Calculated properties

When decomposition of adsorbed Rh(CH2CHCH2)(CO)2 to adsorbed Rh(CO)2 and adsorbed CH2CHCH2 on Rh(111) with 9.9 preadsorbed H atoms per nm² (slab cell with a surface area of 1.01 nm²) is calculated with optB88-vdW//rev-vdW-DF2 (remark: the same calculation in rev-vdW-DF2 missed its lab check on clean surfaces' barriers; the barrier may be too high, as the path starts above the reactants' lowest state), the intrinsic activation energy of the surface step, from the adsorbed reactant is 1.54 eV, the ETS relative to the gas-phase reactant is -1.50 eV and the ΔEa,app (covered − clean), with gas-phase reference states is 1.15 eV.